Simulation summary

| crystal | system | theory | remark | log10 of the site-normalized net reaction rate in s⁻¹ at 150 °C, with competing channels neglected | log10 of the site-normalized net reaction rate in s⁻¹ at 250 °C, with competing channels neglected | log10 of the site-normalized net reaction rate in s⁻¹ at 350 °C, with competing channels neglected |
|---|---|---|---|---|---|---|
| non-crystalline SiO2 with 4.1 surface OH groups per square nanometer | reaction [C2H2N3]* + Hf(NMe2)4 → NMe2* + [C2H2N3]Hf(NMe2)3 (Hf(NMe2)4 = tetrakis(dimethylamido)hafnium) at a full inhibitor layer of 1,2,4-triazole (bound by triazole + OH* → C2H2N3* + H2O; 3.4 per nm²), 1.45 nm² cell, gas at 10 Pa | transition-state theory on ωB97M-V//r²SCAN+rVV10 | not checked against measurements; from a constrained structure, not a true saddle; one patch of a glass that a learned potential made; the slab has a lower form; with estimated vibrations | -0.5 | -1.4 | -1.9 |